DFT results

crystal & theory & Hirshfeld atomic charge on platinum in reactant 1 [e] & length of the Si-Si bond of the second reactant that undergoes reaction [angstrom] & Mayer bond order (MBO) of the second reactant's reacting Si–Si bond & partial atomic charge (Hirshfeld) on the reacting silicon of the second reactant [e] \\
\hline
Pt(CH3)2(CO)2 + Si2H6 → Pt(SiH3)2(CH3)2(CO)2 (gas phase, oxidative addition) & ωB97X-D3(BJ) & 0.27 & 2.33 & 0.95 & 0.2 \\